DFT results

1. RbCrVCl₆ (P312, no. 149), (112̄0) face, 12.4 Å thick film: r2SCAN ionization energy 5.36 eV
2. Ca5Ag (C2/m), (100) surface, 12.1 Å film: HSE06 (remark: doubtful) density of states within about 0.2 eV of the Fermi level 0.887 states/eV per atom
3. MoRh2 (Pnma): PBEsol formation energy -0.27 eV/atom
4. Y₄AlSe₂ (Cmcm, no. 63), (010) face, 13.2 Å thick film: PBEsol calculated band gap 0.00 eV